Computed values

- boron nitride (F-43m, No. 216), boron-site chromium, charge-state-specific ground-state geometry: HSE06 (remark: not checked against measurements) thermodynamic transition level ε(0/-1) relative to the valence band maximum at a hydrostatic volumetric strain of -1.5% 4.378 eV, thermodynamic transition level ε(0/-1) relative to the valence band maximum at a hydrostatic volumetric strain of +1.5% 4.269 eV, charge transition level ε(0/-1) relative to the VBM at -2% biaxial strain in the (001) plane, most favorable defect orientation 4.353 eV, charge transition level ε(0/-1) relative to the VBM at +2% biaxial strain in the (001) plane, most favorable defect orientation 4.006 eV, (0/-1) charge transition level above the VBM at -1% strain under uniaxial stress along [110], most favorable defect orientation 4.313 eV, (0/-1) charge transition level above the VBM at +1% strain under uniaxial stress along [110], most favorable defect orientation 4.301 eV
- α-cristobalite SiO2(101) with 4.9 single silanols per nm², etch step (*O)TiF3 + HF(g) → *OH + TiF4(g) (HF breaking the last Ti-O back bond; once the site has reacted with 2 HF; Ti in place of the reacting Si atom; the site also has a dative bond to *OH), 1.63 nm² cell: HSE06-D3(BJ)//r2SCAN+rVV10 (remark: r2SCAN+rVV10 missed its lab check on barriers; a better way to the gas may need less; a higher saddle may lie on the way) overall reaction barrier, taken as the greatest climb from any state to a later one on the energy profile including desorption 1.04 eV
- bare copper(111), isopropoxodimethylaluminium adsorbed on a full inhibitor layer of acetylacetone (enol) (bound by Hacac → C5H7O2* + ½ H2; 2.7 per nm²), less one molecule per cell,, 1.48 nm² surface unit cell: optB88-vdW//r2SCAN+rVV10 (remark: not checked against measurements) adsorption energy for molecular (undissociated) adsorption, negative if favorable -1.83 eV
- gaseous ScBr, name: scandium monobromide: binary-encounter-Bethe (BEB) theory on Hartree-Fock orbitals with an ωB97M-V threshold (remark: not checked against measurements; Hartree-Fock's electronic state may differ from DFT's; a ground state's spin is unsure) total electron-impact ionization cross section Q_ion(8 eV) 0.600 Å², total electron-impact ionization cross section Q_ion(10 eV) 1.28 Å², total electron-impact ionization cross section Q_ion(12 eV) 2.35 Å², total electron-impact ionization cross section Q_ion(15 eV) 4.22 Å², total electron-impact ionization cross section Q_ion(20 eV) 6.35 Å², total electron-impact ionization cross section Q_ion(30 eV) 8.33 Å²
- amorphous HfO2 with 6.7 OH/nm², reaction O-H* + Ru(EtCp)2 → O-Ru(EtCp)* + EtCpH (Ru(EtCp)2 = bis(ethylcyclopentadienyl)ruthenium) at a full inhibitor layer of (dimethylamino)trimethylsilane (bound by SiMe3(NMe2) + H* → SiC3H9* + C2H7N; 2.5 per nm²), less one molecule per cell,, 10 Pa gas pressure, 1.19 nm² cell: transition-state theory on r2SCAN+rVV10 (remark: not checked against measurements; from a constrained structure, not a true saddle; one patch of a glass that a learned potential made; with estimated vibrations) log10 of the site-normalized net reaction rate in s⁻¹ at 150 °C, with competing channels neglected -18.4, log10 of the site-normalized net reaction rate in s⁻¹ at 250 °C, with competing channels neglected -15.3, log10 of the site-normalized net reaction rate in s⁻¹ at 350 °C, with competing channels neglected -13.1
- rutile germanium(IV) oxide, germanium-site copper, charge-state-specific ground-state geometry: HSE06 (remark: the supercell may bias an open shell's anisotropy; it may have changed its form; not checked against measurements) ΔE_form (-2% biaxial strain, (001) plane, q = -2, EF at VBM) 316 meV
- post-reactive complex for WF6 + Zn(C2H5)2 → W(C2H5)F5 + Zn(C2H5)F (ligand exchange, gas phase), singlet state: r2SCAN-D4//ωB97X-D3(BJ) (remark: not checked against measurements) H − H(separated reactants) at 298 K -55.3 kJ/mol
- product complex of the gas-phase protolysis Mo(N(CH3)2)4 + CH3OH → Mo(N(CH3)2)3(CH3O) + HN(CH3)2, singlet state: ωB97X-D3(BJ) entropy relative to the separated reactants at 298 K and 1 bar -163.8 J/(mol K), Hirshfeld fragment charge (first reactant) 0.15 e